Ba3O8Ta2 (R-3m, #166); PBE; electron effective mass: 0.43 m0
ordered AgMg2GaSe3.5S0.5 (Pm, #6); r2SCAN; electron effective mass: 0.19 m0
Br7Cl2Cs3P2 (Cm, #8); PBEsol (remark: doubtful); electron effective mass: 0.39 m0
ordered W0.5Mo0.5SSe (Cm, #8), nanosheet, 2 layers; PBE+D3(BJ) (remark: doubtful); electron effective mass: 0.54 m0
Bi2SbScTe6 (Cm, #8); WC (remark: doubtful: differences from other cells or methods may come from unequal k-meshes, smearings or other settings); electron effective mass: 0.17 m0
Na2Li2B2O5 (P1); PBE; electron effective mass: 0.59 m0
MgO3Sn (R32, #155); r²SCAN+D3(BJ); electron effective mass: 0.29 m0
Mg3ZnF8 (Immm); r2SCAN; electron effective mass: 0.54 m0